Simulation summary

We ran rev-vdW-DF2 on the band of the O-H stretch of OH bonded to Hf and Zn (one mode per cell) at the reacting site after the step O-H* + ZnEt2 → O-ZnEt* + C2H6 on hydroxylated monoclinic HfO2(-111), with 2.3 terminal OH and 2.3 bridging OH per nm² (1.3 nm² cell) (remark: the product may have lower forms) and found that its mean length of the bonds involved in the stretch is 0.974 Å.

When C migration by the vacancy mechanism in rock-salt ZrN (Fm-3m) (path: the lowest for long-range travel, on N's site, paired with a vacancy of N) is calculated with DFT-PBEsol (remark: a rival form or path lies close; not checked against measurements), the migration barrier at a hydrostatic volumetric strain of -1.5% is 4.845 eV, the migration barrier at a hydrostatic volumetric strain of +1.5% is 4.614 eV, the diffusion barrier with -2% equibiaxial strain applied in the (001) plane (most favourable orientation) is 4.611 eV, the diffusion barrier with +2% equibiaxial strain applied in the (001) plane (most favourable orientation) is 3.951 eV, the migration energy at -1% strain under uniaxial stress along [100], most favorable orientation is 4.544 eV and the migration energy at +1% strain under uniaxial stress along [100], most favorable orientation is 4.560 eV.

When the aqueous cleavage of the Sn-O bond of Sn(CH3)(OH)2-OSn(OH)2CH3 (a cluster model of a tin-oxo resist) by two HF (3 further explicit waters, etchant at 1 mol/L, its parts already together, a path on which the metal first binds the new group) is calculated with r2SCAN-D4/SMD//B3LYP-D4 (remark: this method missed its lab check; in ωB97M-V/SMD it lies below a neighboring minimum, so is no barrier from that side; includes the metal's uptake of water; the metal may hold too few waters; forms with a further bridge, which can be much lower, were left out), the G(TS2, 2 H transfers) − G(separated reactants) at 25 °C is -38.4 kJ mol⁻¹.

When the gas-phase reaction GeCl3(NEt2) → GeCl3(NHEt) + C2H4 is calculated with PBE0-D3(BJ) (remark: not checked against measurements), the enthalpy change of the reaction at 298 K is 88.8 kJ mol⁻¹ and the ΔS_rxn at 298 K and 1 bar is 169 J/(mol K).

We ran r2SCAN ΔSCF on r2SCAN+rVV10 geometries on an Al atom (bonded to H and 2 C, and to O of the surface) of intact adsorbed AlHMe2 on hydroxylated α-Al2O3(0001), with 15.3 bridging OH per nm² (coverage 0.73 per nm²) (remark: not checked against measurements) and found that its core-level Al 2p3/2 binding-energy shift (relative to Al bonded to H and 2 C in gaseous AlHMe2) is -2.72 eV, its initial-state part of the Al 2p3/2 shift (relative to Al bonded to H and 2 C in gaseous AlHMe2) is -1.45 eV and its final-state (screening) part of the Al 2p3/2 shift (relative to Al bonded to H and 2 C in gaseous AlHMe2) is -1.27 eV.

When a C atom (bonded to 2 H, C and Zn) of intact adsorbed ZnEt2 on bare non-crystalline InGaZnO4 (0.86 nm⁻² coverage) is calculated with r2SCAN ΔSCF on r2SCAN+rVV10 geometries (remark: its lab check passed, but had no case like this; one small patch, and a learned potential made the glass; at best metastable, as a reacted form is lower), the E_B(C 1s) (adsorbate-free surface E_vac = 0, calibrated to one experimental line) is 289.30 eV.

When wurtzite-structure GaN alloyed with Sc at 25% cation-site occupancy, Sc atoms filling entire columns along c (fully relaxed Ga36Sc12N48 supercell) is calculated with DFT (LDA) (remark: the same calculation in r2SCAN+rVV10 missed its lab check), the optical dielectric constant normal to the c-axis is 6.06 and the ε_∞ parallel to c is 6.16.

We ran HSE06-D3(BJ) on r2SCAN+rVV10 geometries on one Xe atom on free-standing graphene with a ten-atom hole (two fused rings) whose 8 rim atoms each carry one H (remark: r2SCAN+rVV10 missed its lab check on the few such cases measured; partly strain, at r2SCAN+rVV10's lattice constant) and found that its energy of the penetration transition state with respect to the free gas is 0.81 eV and its energy difference between the permeation transition state and the physisorbed state is 1.03 eV.

When a Si atom (bonded to 1 H at 1.49 Å, 1 O at 1.64 Å and 2 Si at 2.32 to 2.47 Å; bonded to the added H; 1.5 Å into the Si from the interface) at interstitial H (charge 0; spin moment 1 μB; 1.9 Å into the Si from the interface) in a stack of SiO2 film on the Si(001) substrate in model 2 is calculated with r2SCAN ΔSCF on HSE06 geometries (remark: atoms' shifts narrowly missed their lab check; one small model of the interface; the mean of any spin-split line; the frozen core made Si's shifts 12% too large in test molecules), the Si 2p chemical shift relative to the same atom in the absence of the defect is -0.18 eV.

We ran DFT-PBEsol on a (001) superlattice of rock-salt MgO and CaO (1 and 1 cation planes in turn, stress-free) (remark: not checked against measurements) and found that its energy relative to 0.5 rock-salt MgO + 0.5 rock-salt CaO is 298.4 meV per formula unit.

We ran detailed balance with unit sticking on rev-vdW-DF2 on AlCl on Al-terminated Al3Ti(110) (remark: this method missed its lab check on binding energies) and found that its log10 of the thermal desorption rate constant k_des in s⁻¹ at 200 °C is -5.7, its log10 of the thermal desorption rate constant k_des in s⁻¹ at 300 °C is -2.0 and its log10 of the thermal desorption rate constant k_des in s⁻¹ at 400 °C is 0.5.

We ran DD-r2SCAN on a Tc atom occupying a Ga lattice site in β-gallium oxide (C2/m, monoclinic) (lowest-energy configuration for each charge state) (remark: the supercell may bias an open shell's anisotropy; not checked against measurements) and found that its min eig(P_ij), elastic dipole tensor, q = +2, E_F − E_VBM = 0 (positive for expansion) is 2.0 eV, its intermediate principal component of the defect elastic dipole in charge state +2, Fermi energy at the valence-band maximum, positive for a defect that expands the host is 4.5 eV and its largest principal value of the elastic dipole tensor in charge state +2 with the Fermi level at the VBM (positive for lattice expansion) is 7.6 eV.

We ran DFT-r2SCAN on layered hexagonal AlN with buckling suppressed by constraint (ε_xx = ε_yy = +3% referred to the wurtzite phase's (0001) plane) (remark: not checked against measurements) and found that its unit-cell parameter a is 3.200 Å and its c-axis lattice parameter is 4.257 Å.

When the elementary step RhCl(CO)2* → Rh(CO)2* + Cl* at the Al/Rh-terminated (110) surface of RhAl is calculated with harmonic transition-state theory on rev-vdW-DF2 (remark: this method missed its lab check on barriers; it probably has a faster way to split; no saddle was found on the path), the log10 of the rate constant of the forward reaction in s⁻¹ at 200 °C is 12.1, the log10 of the rate constant of the forward reaction in s⁻¹ at 300 °C is 12.4, the log10 of the rate constant of the forward reaction in s⁻¹ at 400 °C is 12.7, the 300 °C reverse rate constant per site at unit coverages, log10(k/s⁻¹) is 5.6 and the log10 of the reaction probability per incident gas molecule at 300 °C is 0.0.

When the reaction InCl3(CO)(g) + e⁻ → InCl3⁺(g) + CO(g) + 2e⁻ is calculated with r2SCAN-D4//ωB97X-D3(BJ) (remark: not checked against measurements), the thermochemical reaction threshold ΔE(0 K) is 11.15 eV.

When one Ar atom on free-standing graphene with a six-atom hole (one ring) (at the transition state for passing through) is calculated with r2SCAN+rVV10, the strain energy of the sheet is 0.02 eV, the net spin moment is 0.00 Bohr magnetons, the size of the largest atomic moment that opposes the main one (in its PAW sphere) is 0.60 μB and the size of the largest atomic moment (in its PAW sphere) is 0.60 μB.